Simulation summary

Compound	Space group	System	Method	Remark	Result
Nb3VO10	Pm	-	DFT (PBEsol)	doubtful: it includes the strain energy of another functional's geometry	mixing energy relative to V₂O₅ and Nb₂O₅ in the Pmmn structure 12.93 meV/atom
MgZnSSe	R3m	+3% biaxial strain in the (10-10) plane	r2SCAN meta-GGA	without LO-TO splitting	highest optical phonon frequency at Γ 368 1/cm
ScAuO₂	P6₃/mmc	-	DFT-LDA	-	ΔHf -2.52 eV per atom
Ru₂NiAl₃	P4/mmm	-	HSE06 hybrid DFT	without LO-TO splitting	highest optical phonon frequency at Γ 379 1/cm